Simulation summary

Q: What does HSE12s give for orthorhombic Rh2PtCuAl4 [C222, #21]?
A: The calculated band-gap energy is 0.00 eV.